Calculated properties

Task: estimate the LAK on r2SCAN geometries result for an In atom (bonded to 6 O at 2.07 to 2.39 Å) in amorphous In-Ga-Zn oxide (In:Ga:Zn = 1:1:2) (defect-free, quenched sample 7) (remark: such values missed their lab check, which had only other elements; a learned potential made the glass).
Answer: ¹¹⁵In C_Q -276 MHz